Simulation summary

Compound, Case, Theory, Remark, Segregation energy from a substitutional site in bulk Cu (negative if bound) (most stable site) [eV]
Bi segregated at the Σ5 (310)[001] symmetric tilt grain boundary in fcc Cu, Γ = 1/0.81 atoms/nm², r2SCAN meta-GGA, this method missed its lab check, -1.56